First-principles data

Crystal & Symmetry & Method & Bulk elastic modulus [GPa] \\
\hline
SnSrS$_2$ & R$\bar{3}$m, no. 166 & DFT (PBEsol) & 57 \\